Computed values

rhombohedral K4CdBr6 (space group R-3c), electron transport by HSE06 + SOC -> Seebeck coefficient at 600 K (doping 1e+18 per cm³) -473 μV/K, Seebeck coefficient at 600 K (doping 1e+19 per cm³) -279 μV/K, Seebeck coefficient at 600 K (doping 1e+20 per cm³) -110 μV/K
rhombohedral BaZn(SeO4)2 (space group R-3), electron transport by HSE06 + SOC -> Seebeck coefficient at 600 K (doping 1e+18 per cm³) -489 μV/K, Seebeck coefficient at 600 K (doping 1e+19 per cm³) -294 μV/K, Seebeck coefficient at 600 K (doping 1e+20 per cm³) -122 μV/K
PdO2 (space group Pnnm), electrons by r2SCAN + SOC (remark: The undoped crystal's own electrons and holes change the coefficient by 10 μV/K or more up to 10²⁰ per cm³ at 600 K and up to 10²⁰ at 900 K, and the second set's often at heavier doping and lower temperature too. Those values hang on the gap, and on giving electrons and holes the same relaxation time. r2SCAN usually makes a gap too narrow. HSE06 gives these bands a gap of 1.41 eV) -> Seebeck coefficient at 600 K (doping 1e+18 per cm³) -65 μV/K, Seebeck coefficient at 600 K (doping 1e+19 per cm³) -249 μV/K, Seebeck coefficient at 600 K (doping 1e+20 per cm³) -390 μV/K, Seebeck coefficient at 600 K (doping 1e+21 per cm³) -212 μV/K
AgInSe2 (space group R3m), electrons by r2SCAN + SOC (remark: The undoped crystal's own electrons and holes change the coefficient by 10 μV/K or more up to 10²⁰ per cm³ at 300 K, up to 10²⁰ at 600 K and up to 10²⁰ at 900 K, and the second set's often at heavier doping and lower temperature too. Those values hang on the overlap, and on giving electrons and holes the same relaxation time. r2SCAN can close a real gap. HSE06 gives these bands no gap) -> Seebeck coefficient at 600 K (doping 1e+18 per cm³) -25 μV/K, Seebeck coefficient at 600 K (doping 1e+19 per cm³) -26 μV/K, Seebeck coefficient at 600 K (doping 1e+20 per cm³) -33 μV/K, Seebeck coefficient at 600 K (doping 1e+21 per cm³) -30 μV/K
monoclinic BaBOF3 (space group P21/c), electron transport by r2SCAN + SOC -> Seebeck coefficient at 600 K (doping 1e+18 per cm³) -533 μV/K, Seebeck coefficient at 600 K (doping 1e+19 per cm³) -339 μV/K, Seebeck coefficient at 600 K (doping 1e+20 per cm³) -175 μV/K, Seebeck coefficient at 600 K (doping 1e+21 per cm³) -106 μV/K
triclinic C14H18CdO12S2 (space group P-1), electron transport by HSE06 + SOC -> Seebeck coefficient at 600 K (doping 1e+18 per cm³) -694 μV/K, Seebeck coefficient at 600 K (doping 1e+19 per cm³) -496 μV/K, Seebeck coefficient at 600 K (doping 1e+20 per cm³) -297 μV/K, Seebeck coefficient at 600 K (doping 1e+21 per cm³) -99 μV/K
trigonal SrAs2O6 (space group P-31m), electron transport by HSE06 + SOC -> Seebeck coefficient at 600 K (doping 1e+18 per cm³) -484 μV/K, Seebeck coefficient at 600 K (doping 1e+19 per cm³) -289 μV/K, Seebeck coefficient at 600 K (doping 1e+20 per cm³) -118 μV/K
orthorhombic NaCdVO4 (space group Cmcm), free holes by HSE06 + SOC -> Seebeck coefficient at 600 K (doping 1e+18 per cm³) 703 μV/K, Seebeck coefficient at 600 K (doping 1e+19 per cm³) 506 μV/K, Seebeck coefficient at 600 K (doping 1e+20 per cm³) 316 μV/K, Seebeck coefficient at 600 K (doping 1e+21 per cm³) 169 μV/K